Simulation summary

Calculations on the Ti-Mo-Ir compound Ti3MoIr2 (Cmmm) (biaxial ε∥ = +1%, (001) plane) with r²SCAN yield a longest Ti bond length in the first coordination shell of 2.719 angstrom and an ε⊥ (normal to the (001) plane) of -0.859 %. With r²SCAN, we obtain for titanium molybdenum tungsten carbide (Ti4MoWC4) (Pm) (biaxial ε∥ = -1.5%, (001) plane) a longest Ti bond length in the first coordination shell of 2.172 angstrom and an ε⊥ (normal to the (001) plane) of 0.864 %. Calculations on the Ti-Rh compound TiRh5 (Cmmm) (under 15 GPa) with r²SCAN yield a longest Ti bond length in the first coordination shell of 2.659 angstrom and a (V − V0)/V0 of -4.991 %. Calculations on Ti4Co7Ni (P2/m) (at 10 GPa) with r²SCAN yield a longest Ti bond length in the first coordination shell of 2.824 angstrom and a (V − V0)/V0 of -3.993 %. Calculations on lead zirconium titanium oxide (Pb2ZrTiO6) (Cm) (biaxial ε∥ = -4.5%, (010) plane) with HSE yield a longest Ti bond length in the first coordination shell of 1.862 angstrom and an ε⊥ (normal to the (010) plane) of 3.134 %. Calculations on C54 TiGe2 (Fddd) (biaxial ε∥ = -1%, (100) plane) with r²SCAN yield a longest Ti bond length in the first coordination shell of 2.917 angstrom and an ε⊥ (normal to the (100) plane) of 0.449 %. With r²SCAN, we obtain for titanium selenide (TiSe2) (Pbcn) a longest Ti bond length in the first coordination shell of 2.713 angstrom. With r²SCAN, we obtain for TiAgF6 (P-1) (+1% biaxial strain in the (001) plane) a longest Ti bond length in the first coordination shell of 1.900 angstrom. Calculations on Zr2TiPt3GeSi2 (Imm2) with r²SCAN yield a longest Ti bond length in the first coordination shell of 2.553 angstrom. Calculations on strontium titanium oxide (SrTiO3) (P2_1/m) (uniaxial [001] strain of -1.5%) with r²SCAN yield a longest Ti bond length in the first coordination shell of 2.015 angstrom. With HSE, we obtain for ramsdellite TiO2 (under 5 GPa) a longest Ti bond length in the first coordination shell of 2.069 angstrom and a (V − V0)/V0 of -5.203 %. With r²SCAN, we obtain for the Ti-Nb-Al compound TiNb2Al9 (Fmmm) (under 5 GPa) a longest Ti bond length in the first coordination shell of 2.838 angstrom and a (V − V0)/V0 of -3.542 %.